Simulation summary

monoclinic K3LiNa2O6Te [Cc, monoclinic] by r2SCAN -> mean Bader basin volume (K) 19.2 Å³, mean Bader basin volume (Na) 8.3 Å³, mean Bader basin volume (Li) 2.9 Å³, mean Bader basin volume (Te) 8.9 Å³, mean Bader basin volume (O) 16.6 Å³
MnPdAs [P-62m] by r2SCAN -> mean Bader charge (Mn) 1.00 e, mean Bader charge (Pd) -0.37 e, mean Bader charge (As) -0.62 e
rhombohedral Ni3PdZn4 [R-3m, rhombohedral] by r2SCAN -> energy of formation -0.3 eV per atom
monoclinic Sb2Se6Tl3Y [C2/m, monoclinic] by r²SCAN+rVV10 -> electrons per atom (filled shells, Sb 5p) 2.4, electrons per atom (filled shells, Se 4p) 4.6, band centre from the valence band top (filled shells, Se 4p) -2.47 eV